Q: What does HSE06 + transition-state theory with r²SCAN prefactors give for oxygen vacancy, amorphous InGaZnO4, 3 K/ps cooling (S8 (168-atom structural model)) (remark: a learned potential made the glass; not checked against measurements; corrected for the glass's own relaxation)?
A: The base-10 logarithm of the defect diffusivity in cm²/s at 100 °C, Fermi energy at the conduction band edge, with trapping at charge 0 is -23.7, the base-10 logarithm of the defect diffusivity in cm²/s at 200 °C, Fermi energy at the conduction band edge, with trapping at charge 0 is -19.0, the base-10 logarithm of the defect diffusivity in cm²/s at 300 °C, Fermi energy at the conduction band edge, with trapping at charge 0 is -16.0 and the base-10 logarithm of the defect diffusivity in cm²/s at 400 °C, Fermi energy at the conduction band edge, with trapping at charge 0 is -13.9.